When a surface Ge atom (bonded to 3 Si, and to Sn of the adsorbate; 0.5 Å below the adsorbate-free surface's top heavy atom) beside reacted Sn(NMe2)4 (split into C6H18N3Sn (on Ge and Si) and C2H6N (on Si)) on (100)-oriented Si0.5Ge0.5 with a bare surface (tilted dimers, p(2×2) superstructure) (0.82 nm⁻² coverage) is calculated with PBEsol ΔSCF on r2SCAN+rVV10 geometries (remark: its lab check passed, but had no case like this; one random arrangement of the alloy; a 3p hole stands in for the 3d one; other products may be lower), the Ge 3d5/2 BE (vs. E_vac of the adsorbate-free surface, one-point calibration to experiment) is 34.29 eV and the germanium 3d5/2 core-electron binding energy shift (ΔCEBE) from the same level in the substrate is 0.37 eV.
We ran r2SCAN ΔSCF on r2SCAN+rVV10 geometries on a surface Ge atom (bonded to O and 2 Ge, and to F of the adsorbate; 1.7 Å below the adsorbate-free surface's top heavy atom) beside reacted ClF3 (split into ClF (with no bond to the surface) and 2 × F (on Ge)) on Ge(100)-(2×1):H,OH with one of each on every dimer and all OH along the same edge of the row (0.78 nm⁻² coverage) (remark: a 3p hole stands in for the 3d one; other products may be lower) and found that its Ge 3d5/2 BE (vs. E_vac of the adsorbate-free surface, one-point calibration to experiment) is 35.10 eV, its germanium 3d5/2 core-electron binding energy shift (ΔCEBE) from the same level in the substrate is 1.26 eV, its initial-state component of the Ge 3d5/2 binding energy shift with respect to the substrate line is 0.68 eV and its Ge 3d5/2 core-level shift from the substrate line (final-state part only) is 0.58 eV.